DFT results

Within DFT (PBEsol), perovskite BaTiO3 with 1 La for Ba and 1 Ga for Ti in 8 formula units (one quasi-random cell, stress-free) (remark: not checked against measurements) is found to have an energy relative to 0.875 perovskite BaTiO3 + 0.125 perovskite LaGaO3 of 20.6 meV per formula unit.